PBEsol predicts that KTaO3 [Pm-3m] has a mean high-frequency relative permittivity of 5.532, a static refractive index n(0) averaged over directions of 2.352 and a n$_e$ − n$_o$ of 0.000. Measurements on it find an electronic permittivity of 4.592 and a refractive index of 2.24 (cubic, single crystal, at 623 nm). PBEsol gives GaAl$_2$PAs$_2$ [No. 156] (+1% uniaxial strain along [0001]) (remark: doubtful) a mean high-frequency relative permittivity of 10.34 and a static refractive index n(0) averaged over directions of 3.216. PBE predicts that wurtzite cadmium telluride (remark: doubtful) has a mean high-frequency relative permittivity of 9.046 and a static refractive index n(0) averaged over directions of 3.008. When CdTe (F-43m) is measured, the electronic permittivity is 7.3 (single crystal, 293 K, polished on pitch, infrared reflectivity) and the refractive index is 2.7 (at 3000 nm). PBE predicts that zinc blende beryllia has a mean high-frequency relative permittivity of 3.106. Measurements on BeO (P63mc) find an electronic permittivity of 2.9 (square of refractive index). PBE gives TiSiO4 [I41md] a mean high-frequency relative permittivity of 5.892 and a static refractive index n(0) averaged over directions of 2.427. r²SCAN predicts that LiAgF$_2$ [No. 166] has a mean high-frequency relative permittivity of 3.516, a static refractive index n(0) averaged over directions of 1.875 and a n$_e$ − n$_o$ of -0.223. r²SCAN gives ScInN2 [R-3m] (-2.4% biaxial strain in the (0001) plane) a mean high-frequency relative permittivity of 7.906. PBE gives HgZn$_3$S$_4$ [No. 156] (-0.75% biaxial strain in the (0001) plane) (remark: doubtful) a mean high-frequency relative permittivity of 6.938 and a static refractive index n(0) averaged over directions of 2.634. PBEsol predicts that InAlN$_2$ [No. 156] (+0.5% biaxial strain in the (0001) plane) (remark: doubtful) has a mean high-frequency relative permittivity of 6.362. PBE+D3(BJ) predicts that rock salt sodium bromide has a mean high-frequency relative permittivity of 2.909, a static refractive index n(0) averaged over directions of 1.706 and a n$_e$ − n$_o$ of 0.000. When it is measured, the electronic permittivity is 2.62 (NaCl structure, square of refractive index) and the refractive index is 1.641 (at 589 nm, 298 K). LDA predicts that K$_4$CdP$_2$ [No. 166] (+2% uniaxial strain along [0001]) (remark: doubtful) has a mean high-frequency relative permittivity of 5.092 and a static refractive index n(0) averaged over directions of 2.257. PBEsol gives Al$_3$GaAs$_4$ [No. 215] (remark: doubtful) a mean high-frequency relative permittivity of 10.58. PBEsol predicts that TiSi$_5$C$_6$ [No. 156] (remark: doubtful) has a mean high-frequency relative permittivity of 9.377 and a static refractive index n(0) averaged over directions of 3.062. LDA gives cubic gallium(III) nitride a mean high-frequency relative permittivity of 5.747. Experiment gives GaN (F-43m) an electronic permittivity of 5.35 (zinc blende, single crystal, 300 K). PBE gives GeSi$_3$O$_8$ [No. 12] a mean high-frequency relative permittivity of 3.663 and a static refractive index n(0) averaged over directions of 1.914. PBE predicts that Cu$_2$InAlO$_4$ [No. 164] (remark: doubtful) has a mean high-frequency relative permittivity of 5.426 and a static refractive index n(0) averaged over directions of 2.329.